DFT results

Formula & Case & Functional & Remark & Result \\
\hline
bare TiN(100) & reaction [C4H9S]* + Mo(C6H6)2 → [C4H9S]Mo(C6H6)* + C6H6 at a full inhibitor layer of butanethiol (bound by BuSH → C4H9S* + ½ H2; 5.6 per nm²), less one molecule per cell,, 1.78 nm² cell, gas at 10 Pa & transition-state theory on r2SCAN+rVV10 & not checked against measurements; a structure isn't fully relaxed; from a constrained structure, not a true saddle; other bonds change too; the reference layer relaxed to a lower form; with estimated vibrations & base-10 logarithm of the per-site net rate in s⁻¹ at 150 °C, assuming no competing reactions -34.6; base-10 logarithm of the per-site net rate in s⁻¹ at 250 °C, assuming no competing reactions -28.1; base-10 logarithm of the per-site net rate in s⁻¹ at 350 °C, assuming no competing reactions -23.6 \\
a-HfO2 with a surface OH coverage of 6.7 per nm² & reaction [C4H9S]* + MoO2Cl2 → Cl* + [C4H9S]MoO2Cl at a full inhibitor layer of butanethiol (bound by BuSH + OH* → C4H9S* + H2O; 3.3 per nm²), less one molecule per cell,, 1.19 nm² cell, gas at 10 Pa & transition-state theory on ωB97M-V//r2SCAN+rVV10 & not checked against measurements; from a constrained structure, not a true saddle; one patch of a glass that a learned potential made; the constraint may raise the top; with estimated vibrations & base-10 logarithm of the per-site net rate in s⁻¹ at 250 °C, assuming no competing reactions 3.6; base-10 logarithm of the per-site net rate in s⁻¹ at 400 °C, assuming no competing reactions 3.8; base-10 logarithm of the per-site net rate in s⁻¹ at 550 °C, assuming no competing reactions 3.7 \\
amorphous Si3N4 with 4.3×10¹⁴ cm⁻² NH2 and 4.3×10¹⁴ cm⁻² NH & reaction Ru(dmbd)(CO)3 → Ru(dmbd)(CO)2* + CO (Ru(dmbd)(CO)3 = tricarbonyl(2,3-dimethylbutadiene)ruthenium) at a full inhibitor layer of acetic acid (bound by AcOH + NH2* → C2H3O2* + NH3; 4.3 per nm²), 1.16 nm² cell, gas at 10 Pa & transition-state theory on rev-vdW-DF2//r2SCAN+rVV10 & not checked against measurements; a spectator ligand has slipped on or left its metal; its edge-sharing tetrahedra may be unusually reactive; one patch of a glass that a learned potential made; the slab has a lower form; with estimated vibrations & base-10 logarithm of the per-site net rate in s⁻¹ at 150 °C, assuming no competing reactions -27.5; base-10 logarithm of the per-site net rate in s⁻¹ at 250 °C, assuming no competing reactions -22.3; base-10 logarithm of the per-site net rate in s⁻¹ at 350 °C, assuming no competing reactions -18.8 \\
methyl-terminated amorphous SiO2 with residual OH (2.8 Si-CH3 and 1.4 OH per nm²), a model of SiOCH & reaction O-H* + AlCl3 → O-AlCl2* + HCl at a full inhibitor layer of (dimethylamino)trimethylsilane (bound by SiMe3(NMe2) + H* → SiC3H9* + C2H7N; 0.7 per nm²), 1.45 nm² cell, gas at 10 Pa & transition-state theory on rev-vdW-DF2//r2SCAN+rVV10 & not checked against measurements; from a constrained structure, not a true saddle; one patch of a glass that a learned potential made; the slab may have a lower form; with estimated vibrations & base-10 logarithm of the per-site net rate in s⁻¹ at 150 °C, assuming no competing reactions -8.2; base-10 logarithm of the per-site net rate in s⁻¹ at 250 °C, assuming no competing reactions -6.7; base-10 logarithm of the per-site net rate in s⁻¹ at 350 °C, assuming no competing reactions -5.6 \\
clean ruthenium (0001) surface & reaction [C2H2N3]H* + HfCp(NMe2)3 → [C2H2N3]Hf(C5H5)(NMe2)2* + HNMe2 (HfCp(NMe2)3 = (cyclopentadienyl)tris(dimethylamido)hafnium) at a full inhibitor layer of 1,2,4-triazole (bound by triazole → C2H3N3*; 3.8 per nm²), less one molecule per cell,, 1.57 nm² cell, gas at 10 Pa & transition-state theory on r2SCAN+rVV10 & not checked against measurements; an unconfirmed saddle; the separated products may be too high; with estimated vibrations & base-10 logarithm of the per-site net rate in s⁻¹ at 150 °C, assuming no competing reactions 4.1; base-10 logarithm of the per-site net rate in s⁻¹ at 250 °C, assuming no competing reactions 3.8; base-10 logarithm of the per-site net rate in s⁻¹ at 350 °C, assuming no competing reactions 2.9 \\
OH-terminated disordered RuO2 layer on Ru(0001) at 3.8 OH/nm², modelling native ruthenium oxide & reaction O-H* + Ru(tmm)(CO)3 → O-Ru(CO)3(tmm·H)* (Ru(tmm)(CO)3 = tricarbonyl(trimethylenemethane)ruthenium), 1.57 nm² cell, gas at 10 Pa & transition-state theory on optB88-vdW//r2SCAN+rVV10 & r2SCAN+rVV10 missed its lab check on sticking probabilities; a lower path may exist; includes a change of the surface's moments; its electronic state is in doubt; one patch of a glass that a learned potential made; the adsorbed molecule has a nearly broken bond; the product can fall back, so it assumes a further step that takes 1 s & base-10 logarithm of the per-site net rate in s⁻¹ at 150 °C, assuming no competing reactions 0.7; base-10 logarithm of the per-site net rate in s⁻¹ at 250 °C, assuming no competing reactions -1.4; base-10 logarithm of the per-site net rate in s⁻¹ at 350 °C, assuming no competing reactions -3.4; base-10 logarithm of the per-site net rate in s⁻¹ at 450 °C, assuming no competing reactions -4.8 \\
clean tungsten (110) surface & reaction [C2H6N]* + HfCl4 → Cl* + [C2H6N]HfCl3 at a full inhibitor layer of tris(dimethylamino)(methyl)silane (bound by SiMe(NMe2)3 → SiC5H15N2* + C2H6N*; 1.3 per nm²), 1.48 nm² cell, gas at 10 Pa & transition-state theory on r2SCAN+rVV10 & not checked against measurements; an unconfirmed saddle; with estimated vibrations & base-10 logarithm of the per-site net rate in s⁻¹ at 150 °C, assuming no competing reactions -15.4; base-10 logarithm of the per-site net rate in s⁻¹ at 250 °C, assuming no competing reactions -12.7; base-10 logarithm of the per-site net rate in s⁻¹ at 350 °C, assuming no competing reactions -10.8 \\
a-TiO2 with a surface OH coverage of 4.1 per nm² & reaction O-H* + RuO4 → O-RuO3(OH)*, 1.46 nm² cell, gas at 10 Pa & transition-state theory on r2SCAN+rVV10 & this method missed its lab check on sticking probabilities; one patch of a glass that a learned potential made; the product can fall back, so it assumes a further step that takes 1 s & base-10 logarithm of the per-site net rate in s⁻¹ at 150 °C, assuming no competing reactions -15.3; base-10 logarithm of the per-site net rate in s⁻¹ at 250 °C, assuming no competing reactions -15.0; base-10 logarithm of the per-site net rate in s⁻¹ at 350 °C, assuming no competing reactions -14.8; base-10 logarithm of the per-site net rate in s⁻¹ at 450 °C, assuming no competing reactions -14.6 \\
Cu2O(100) with 5.6 bridging OH per 100 Å² (model for the native oxide on copper) & reaction O-H* + CoCp2 → O-Co(C5H5)* + CpH (CoCp2 = bis(cyclopentadienyl)cobalt), 1.43 nm² cell, gas at 10 Pa & transition-state theory on HSE06-D3(BJ)//r2SCAN+rVV10 & r2SCAN+rVV10 missed its lab check on sticking probabilities; a spin crossing wasn't calculated; its electronic state is in doubt & base-10 logarithm of the per-site net rate in s⁻¹ at 150 °C, assuming no competing reactions -7.5; base-10 logarithm of the per-site net rate in s⁻¹ at 250 °C, assuming no competing reactions -6.3; base-10 logarithm of the per-site net rate in s⁻¹ at 350 °C, assuming no competing reactions -5.5; base-10 logarithm of the per-site net rate in s⁻¹ at 450 °C, assuming no competing reactions -4.9 \\
amorphous Al2O3 with 7.2 OH per nm² & reaction C4H7O2* + H* → C3H8 + CO2* at a full inhibitor layer of butanoic acid (bound by nPrCOOH + OH* → C4H7O2* + H2O; 4.5 per nm²), 1.11 nm² cell & transition-state theory on HSE06-D3(BJ)//r2SCAN+rVV10 & r2SCAN+rVV10 missed its lab check on layers' densities and losses; a product that is written as adsorbed lies loose; one patch of a glass that a learned potential made; other bonds change too; the loss may only thin the layer; the slab has a lower form; with estimated vibrations & base-10 logarithm of the per-site net rate in s⁻¹ at 150 °C, assuming no competing reactions -18.6; base-10 logarithm of the per-site net rate in s⁻¹ at 250 °C, assuming no competing reactions -12.5; base-10 logarithm of the per-site net rate in s⁻¹ at 350 °C, assuming no competing reactions -8.4; base-10 logarithm of the per-site net rate in s⁻¹ at 450 °C, assuming no competing reactions -5.4 \\
amorphous Ta2O5 with 4.7 OH per nm² & reaction C4H12NOSi* + H2O → C4H13NOSi + OH* at a full inhibitor layer of bis(dimethylamino)dimethylsilane (bound by SiMe2(NMe2)2 + H* → SiC4H12N* + C2H7N; 3.1 per nm²), 1.27 nm² cell, gas at 10 Pa & transition-state theory on ωB97M-V//r2SCAN+rVV10 & r2SCAN+rVV10 missed its lab check on layers' densities and losses; a lower path may exist; one patch of a glass that a learned potential made; the loss may only thin the layer; the products lie above the transition state; the slab has a lower form & base-10 logarithm of the per-site net rate in s⁻¹ at 150 °C, assuming no competing reactions -8.1; base-10 logarithm of the per-site net rate in s⁻¹ at 250 °C, assuming no competing reactions -5.1; base-10 logarithm of the per-site net rate in s⁻¹ at 350 °C, assuming no competing reactions -3.3; base-10 logarithm of the per-site net rate in s⁻¹ at 450 °C, assuming no competing reactions -2.3 \\
bare Cu(111) & reaction AlMe3 → C3H8Al* + H* (by C-H scission; AlMe3 = trimethylaluminium) at a full inhibitor layer of butanethiol (bound by BuSH → C4H9S* + ½ H2; 6.1 per nm²), 1.48 nm² cell, gas at 10 Pa & transition-state theory on r2SCAN+rVV10 & not checked against measurements; a structure isn't fully relaxed; from a constrained structure, not a true saddle; includes a rearrangement of the surface; the final products' energy is unknown; the inhibitors move aside, over an unknown barrier; with estimated vibrations & base-10 logarithm of the per-site net rate in s⁻¹ at 150 °C, assuming no competing reactions -34.7; base-10 logarithm of the per-site net rate in s⁻¹ at 250 °C, assuming no competing reactions -28.1; base-10 logarithm of the per-site net rate in s⁻¹ at 350 °C, assuming no competing reactions -23.6 \\
bare Mo(110) & reaction MoO2Cl2 → MoO2Cl* + Cl* at a full inhibitor layer of bis(dimethylamino)dimethylsilane (bound by SiMe2(NMe2)2 → SiC6H17N2* + ½ H2; 2.0 per nm²), 1.54 nm² cell, gas at 10 Pa & transition-state theory on r2SCAN+rVV10 & not checked against measurements; from a constrained structure, not a true saddle; the adsorbed precursor is ionized, so this holds only at about one per cell; the inhibitors move aside, over an unknown barrier; the top may be a constrained point on the way into the layer; with estimated vibrations & base-10 logarithm of the per-site net rate in s⁻¹ at 250 °C, assuming no competing reactions 4.2; base-10 logarithm of the per-site net rate in s⁻¹ at 400 °C, assuming no competing reactions 4.2; base-10 logarithm of the per-site net rate in s⁻¹ at 550 °C, assuming no competing reactions 4.1 \\